First-principles data

monoclinic ZrO2, Pd_Zr, net spin 1 μB at charge -1 and 0 μB at charge -2, in a metastable form at charge -2
functional: DD-r²SCAN
remark: a lower electronic state was found; the host also self-traps holes; such barriers missed their lab check, and real ones can be far lower
classical barrier to hole trapping by the defect in charge state -2, from configuration-coordinate curves: 1.85 eV
Marcus barrier for valence-band hole capture by the -2 charge state: 1.51 eV

4H-SiC in P63mc, Si on C's site next to interstitial O, on the quasi-cubic site of C, net spin 1 μB at charge +3 and 0 μB at charge +2
functional: HSE06 hybrid DFT
remark: one charge is never the lowest (negative U); such barriers missed their lab check, and real ones can be far lower
classical barrier to hole trapping by the defect in charge state +2, from configuration-coordinate curves: 0.09 eV
Marcus barrier for valence-band hole capture by the +2 charge state: 0.09 eV

monoclinic HfO2, La_Hf–C_O complex, on the O site with 4 Hf neighbours at a mean 2.20 Å, net spin 0 μB at charge -1 and 1 μB at charge -2, in a metastable form at charge -2
functional: HISS
remark: a lower electronic state was found; from an extrapolated curve; such barriers missed their lab check, and real ones can be far lower
classical electron capture barrier at charge -1 from the configuration coordinate diagram: 0.12 eV
Marcus activation energy for electron capture by the defect in charge state -1: 0.03 eV

Si, N_Si–B_Si complex, net spin 0 μB at charge 0 and 1 μB at charge -1
functional: HSE06 hybrid DFT
remark: such barriers missed their lab check, and real ones can be far lower
classical electron capture barrier at charge 0 from the configuration coordinate diagram: 0.05 eV
Marcus activation energy for electron capture by the defect in charge state 0: 0.03 eV

A-type La2O3, N_O, net spin 0 μB at charge +7 and 1 μB at charge +6, in a metastable form at charge +6
functional: HSE06 hybrid DFT
remark: it has rearranged away from the named sites; one charge is never the lowest (negative U); an unsure charge correction; the carrier changes its orbital on the way; the host also self-traps holes; such barriers missed their lab check, and real ones can be far lower
classical barrier to hole trapping by the defect in charge state +6, from configuration-coordinate curves: 2.23 eV
Marcus barrier for valence-band hole capture by the +6 charge state: 1.39 eV

wurtzite ZnO in P63mc, Ag on Zn's site next to a vacancy of O, net spin 1 μB at charge +2 and 0 μB at charge +1
functional: r2SCAN meta-GGA
remark: one vibration describes it poorly; one charge would lose its carrier to a band; such barriers missed their lab check, and real ones can be far lower
classical electron capture barrier at charge +2 from the configuration coordinate diagram: 0.71 eV
classical barrier to hole trapping by the defect in charge state +1, from configuration-coordinate curves: 0.49 eV

zinc-blende Si0.5Ge0.5, Zn_Si, an ordered alloy, net spin 2 μB at charge 0 and 1 μB at charge -1
functional: HSE06 hybrid DFT
remark: the spin is unsure; depends on the cell's size; from an extrapolated curve; such barriers missed their lab check, and real ones can be far lower
classical barrier to hole trapping by the defect in charge state -1, from configuration-coordinate curves: 0.14 eV

c-BN, Mg_B, net spin 2 μB at charge +1 and 1 μB at charge 0
functional: r2SCAN meta-GGA
remark: one charge would lose its carrier to a band; depends on the cell's size; such barriers missed their lab check, and real ones can be far lower
classical barrier to hole trapping by the defect in charge state 0, from configuration-coordinate curves: 0.10 eV
Marcus barrier for valence-band hole capture by the 0 charge state: 0.10 eV

MgO in Fm-3m, Fe on Mg's site, net spin 5 μB at charge +1 and 4 μB at charge 0
functional: HSE06 hybrid DFT
remark: the carrier changes its orbital on the way; from an extrapolated curve; such barriers missed their lab check, and real ones can be far lower
classical electron capture barrier at charge +1 from the configuration coordinate diagram: 1.12 eV

GaAs, V_As–N_As complex, net spin 0 μB at charge +1 and 1 μB at charge 0
functional: HSE06 hybrid DFT
remark: one charge is never the lowest (negative U); from an extrapolated curve; such barriers missed their lab check, and real ones can be far lower
classical electron capture barrier at charge +1 from the configuration coordinate diagram: 0.00 eV

alpha-quartz SiO2 in P3221, O_i–P_Si complex, net spin 0 μB at charge +1 and 1 μB at charge 0, in a metastable form at charge 0
functional: HISS
remark: a lower electronic state was found; one vibration describes it poorly; from an extrapolated curve; such barriers missed their lab check, and real ones can be far lower
classical electron capture barrier at charge +1 from the configuration coordinate diagram: 0.00 eV
Marcus activation energy for electron capture by the defect in charge state +1: 0.01 eV
Marcus barrier for valence-band hole capture by the 0 charge state: 0.12 eV

wurtzite GaN in P63mc, Be on Ga's site next to a vacancy of Ga, net spin 2 μB at charge -2 and 1 μB at charge -3
functional: DD-r²SCAN
remark: the pair isn't bound at some charges; such barriers missed their lab check, and real ones can be far lower
classical electron capture barrier at charge -2 from the configuration coordinate diagram: 0.12 eV
Marcus activation energy for electron capture by the defect in charge state -2: 0.15 eV
Marcus barrier for valence-band hole capture by the -3 charge state: 1.30 eV

beta-Ga2O3 in C2/m, interstitial H next to interstitial O, net spin 0 μB at charge +1 and 1 μB at charge 0
functional: r2SCAN meta-GGA
remark: a lower electronic state was found; one charge is never the lowest (negative U); one vibration describes it poorly; from an extrapolated curve; such barriers missed their lab check, and real ones can be far lower
classical electron capture barrier at charge +1 from the configuration coordinate diagram: 0.74 eV

hafnon (HfSiO4), Fe_Hf, net spin 7 μB at charge +1 and 6 μB at charge 0, in a metastable form at charge +1
functional: HSE06 hybrid DFT
remark: the spin is unsure; from an extrapolated curve; such barriers missed their lab check, and real ones can be far lower
classical barrier to hole trapping by the defect in charge state 0, from configuration-coordinate curves: 0.15 eV
Marcus barrier for valence-band hole capture by the 0 charge state: 0.17 eV

anatase TiO2 in I41/amd, V_Ti, net spin 2 μB at charge 0 and 1 μB at charge -1, in a metastable form at charge -1
functional: HISS
remark: one charge is never the lowest (negative U); the host also self-traps holes; such barriers missed their lab check, and real ones can be far lower
classical barrier to hole trapping by the defect in charge state -1, from configuration-coordinate curves: 0.14 eV
Marcus barrier for valence-band hole capture by the -1 charge state: 0.06 eV

wurtzite AlN in P63mc, Ir on Al's site, net spin 2 μB at charge 0 and 3 μB at charge -1
functional: DD-r²SCAN
remark: such barriers missed their lab check, and real ones can be far lower
classical electron capture barrier at charge 0 from the configuration coordinate diagram: 1.07 eV
Marcus activation energy for electron capture by the defect in charge state 0: 1.15 eV
Marcus barrier for valence-band hole capture by the -1 charge state: 1.69 eV

α-Al2O3 in R-3c, Tc on Al's site, net spin 1 μB at charge -1 and 0 μB at charge -2
functional: r2SCAN meta-GGA
remark: a lower electronic state was found; such barriers missed their lab check, and real ones can be far lower
classical electron capture barrier at charge -1 from the configuration coordinate diagram: 0.00 eV
Marcus activation energy for electron capture by the defect in charge state -1: 0.00 eV

cubic Y2O3 in Ia-3, Ni_Y, on the Y site with 6 O neighbours at a mean 2.28 Å, net spin 0 μB at charge +1 and 1 μB at charge 0
functional: r2SCAN meta-GGA
remark: a lower electronic state was found; from an extrapolated curve; such barriers missed their lab check, and real ones can be far lower
classical electron capture barrier at charge +1 from the configuration coordinate diagram: 2.13 eV

bixbyite In2O3 in Ia-3, Te on O's site, net spin 0 μB at charge +4 and 1 μB at charge +3
functional: DD-r²SCAN
remark: it has rearranged away from the named sites; one charge is never the lowest (negative U); the host also self-traps holes; such barriers missed their lab check, and real ones can be far lower
classical barrier to hole trapping by the defect in charge state +3, from configuration-coordinate curves: 0.36 eV

β-Si3N4, V_N–C_N complex, on the N site with 3 Si neighbours at a mean 1.73 Å and the N site with 3 Si neighbours at a mean 1.74 Å, net spin 1 μB at charge +1 and 0 μB at charge 0, in a metastable form at charge +1
functional: DD-r²SCAN
remark: one charge is never the lowest (negative U); one vibration describes it poorly; such barriers missed their lab check, and real ones can be far lower
classical barrier to hole trapping by the defect in charge state 0, from configuration-coordinate curves: 0.17 eV
Marcus barrier for valence-band hole capture by the 0 charge state: 0.06 eV

ordered Hf0.5Zr0.5O2 in Pc, Sc_Hf, net spin 2 μB at charge +1 and 1 μB at charge 0
functional: HISS
remark: the same atoms are lower as another defect; the host also self-traps holes; such barriers missed their lab check, and real ones can be far lower
classical barrier to hole trapping by the defect in charge state 0, from configuration-coordinate curves: 0.02 eV
Marcus barrier for valence-band hole capture by the 0 charge state: 0.02 eV

sphalerite (ZnS), V_Zn, net spin 1 μB at charge +1 and 0 μB at charge 0
functional: HSE06 hybrid DFT
remark: from an extrapolated curve; such barriers missed their lab check, and real ones can be far lower
classical barrier to hole trapping by the defect in charge state 0, from configuration-coordinate curves: 0.02 eV
Marcus barrier for valence-band hole capture by the 0 charge state: 0.03 eV

diamond (C), H_i–V_C complex, net spin 2 μB at charge -1 and 1 μB at charge -2
functional: HISS
remark: from an extrapolated curve; such barriers missed their lab check, and real ones can be far lower
classical electron capture barrier at charge -1 from the configuration coordinate diagram: 1.56 eV

zinc-blende GaP in F-43m, Ti on Ga's site, net spin 0 μB at charge +1 and 1 μB at charge 0
functional: r2SCAN meta-GGA
remark: such barriers missed their lab check, and real ones can be far lower
classical barrier to hole trapping by the defect in charge state 0, from configuration-coordinate curves: 0.46 eV
Marcus barrier for valence-band hole capture by the 0 charge state: 0.43 eV